Simulation summary

DD-r²SCAN predicts that Li on Ga's site next to Ti on Ga's site in beta-Ga2O3 (space group C2/m) (in its lowest form at each charge) (remark: not checked against measurements) has a V_rel (q = -1, E_F = VBM) of 3.8 Å3, a ΔV_rel (q = -1, E_F = E_C) of -3.4 Å3, a change in formation energy per unit tensile biaxial strain in the (001) plane for charge state -1 with the Fermi level at the valence band maximum of -69 meV/% and a slope of defect formation energy vs. tensile strain, uniaxial stress along [100], charge -1, Fermi level at the valence band edge of -17 meV/%.
DFT (r2SCAN) predicts that C on O's site next to F on O's site in alpha-Al2O3 (space group R-3c) (in its lowest form at each charge) (remark: the pair may not be bound; not checked against measurements) has a V_rel (q = +2, E_F = VBM) of 8.3 Å3 and a ΔV_rel (q = +2, E_F = E_C) of 24.2 Å3.
hybrid DFT (HSE06) predicts that La on Hf's site next to Si on Hf's site in HfSiO4 (space group I41/amd) (in its lowest form at each charge) (remark: not checked against measurements) has a V_rel (q = -1, E_F = VBM) of 9.0 Å3, a ΔV_rel (q = -1, E_F = E_C) of 5.0 Å3, a change in formation energy per unit tensile biaxial strain in the (001) plane for charge state -1 with the Fermi level at the valence band maximum of -185 meV/%, a strain sensitivity of the defect formation energy under [100] uniaxial tensile stress, signed minimum over orientations (q = -1, Fermi level at VBM) of -203 meV/% and an upper limit over orientations of the formation energy vs. tensile strain slope, uniaxial stress along [100], charge -1, Fermi energy at the valence band edge of 27 meV/%.
DFT (r2SCAN) gives a nearest-neighbor Va_O–C_O pair in C-type Y2O3 (at the lowest point of the migration energy curve) (remark: a rival form or path lies close; not checked against measurements) a V_rel (q = -2, E_F = VBM) of 11.5 Å3 and a ΔV_rel (q = -2, E_F = E_C) of 2.8 Å3.
DFT-PBEsol predicts that Mo_i in C (space group Fd-3m, No. 227) (at the lowest point of the migration energy curve) (remark: the same calculation in r2SCAN missed its lab check) has a relaxation volume of the defect with charge 0 of 22.3 Å3.
DD-r²SCAN predicts that Ti on Si's site next to a vacancy of Si in 4H-SiC (space group P63mc) (in its lowest form at each charge) (remark: not checked against measurements) has a V_rel (q = -2, E_F = VBM) of 8.1 Å3, a ΔV_rel (q = -2, E_F = E_C) of 7.1 Å3, a change in formation energy per unit tensile biaxial strain in the (001) plane for charge state -2 with the Fermi level at the valence band maximum of -201 meV/%, a strain sensitivity of the defect formation energy under [100] uniaxial tensile stress, signed minimum over orientations (q = -2, Fermi level at VBM) of -97 meV/% and an upper limit over orientations of the formation energy vs. tensile strain slope, uniaxial stress along [100], charge -2, Fermi energy at the valence band edge of -72 meV/%.
DD-r²SCAN predicts that Pt on Si's site next to Te on Si's site in diamond cubic Si (space group Fd-3m) (in its lowest form at each charge) has a V_rel (q = +2, E_F = VBM) of 11.5 Å3, a ΔV_rel (q = +2, E_F = E_C) of 6.1 Å3, a change in formation energy per unit tensile biaxial strain in the (001) plane for charge state +2 with the Fermi level at the valence band maximum of -90 meV/%, a strain sensitivity of the defect formation energy under [110] uniaxial tensile stress, signed minimum over orientations (q = +2, Fermi level at VBM) of -102 meV/% and an upper limit over orientations of the formation energy vs. tensile strain slope, uniaxial stress along [110], charge +2, Fermi energy at the valence band edge of 17 meV/%.
hybrid DFT (HSE06) predicts that a nearest-neighbor Y_Zr–W_Hf pair in ordered Hf0.5Zr0.5O2 (space group Pc, No. 7) (ordered alloy, lowest-energy configuration for each charge state) (remark: not checked against measurements) has a V_rel (q = +1, E_F = VBM) of 2.9 Å3, a ΔV_rel (q = +1, E_F = E_C) of 4.6 Å3, a change in formation energy per unit tensile biaxial strain in the (001) plane for charge state +1 with the Fermi level at the valence band maximum of -63 meV/% and a slope of defect formation energy vs. tensile strain, uniaxial stress along [100], charge +1, Fermi level at the valence band edge of -57 meV/%.
DFT (r2SCAN) predicts that Hf on Al's site next to a vacancy of Al in rhombohedral LaAlO3 (space group R-3c) (in its lowest form at each charge) (remark: rough, as the host's stress is far from linear; not checked against measurements) has a V_rel (q = -2, E_F = VBM) of 23.2 Å3, a ΔV_rel (q = -2, E_F = E_C) of 25.1 Å3, a change in formation energy per unit tensile biaxial strain in the (001) plane for charge state -2 with the Fermi level at the valence band maximum of -470 meV/%, a strain sensitivity of the defect formation energy under [100] uniaxial tensile stress, signed minimum over orientations (q = -2, Fermi level at VBM) of -123 meV/% and an upper limit over orientations of the formation energy vs. tensile strain slope, uniaxial stress along [100], charge -2, Fermi energy at the valence band edge of -95 meV/%.
DFT (r2SCAN) predicts that Mn on Ga's site next to a vacancy of Ga in wurtzite GaN (space group P63mc) (in its lowest form at each charge) (remark: the spin is unsure; not checked against measurements) has a relaxation volume of the defect with charge 0 of 1.8 Å3, a rate of change of formation energy with (001) in-plane biaxial tensile strain at charge 0 of -90 meV/%, a strain sensitivity of the defect formation energy under [100] uniaxial tensile stress, signed minimum over orientations (q = 0) of -35 meV/% and a dE_f/dε for uniaxial stress ∥ [100] (ε > 0 in tension, q = 0, max. over orientations) of -28 meV/%.
hybrid DFT (HSE06) predicts that a nearest-neighbor Li_i–Zr_Si pair in α-quartz SiO2 (most favourable atomic arrangement for each defect charge) (remark: not checked against measurements) has a relaxation volume of the defect with charge 0 of 49.1 Å3.
hybrid DFT (HSE06) gives a nearest-neighbor Ge_Zr–C_O pair in baddeleyite (ZrO2) (most favourable atomic arrangement for each defect charge) (remark: not checked against measurements) a V_rel (q = +4, E_F = VBM) of 8.0 Å3, a ΔV_rel (q = +4, E_F = E_C) of 5.7 Å3, a change in formation energy per unit tensile biaxial strain in the (001) plane for charge state +4 with the Fermi level at the valence band maximum of -28 meV/% and a slope of defect formation energy vs. tensile strain, uniaxial stress along [100], charge +4, Fermi level at the valence band edge of 20 meV/%.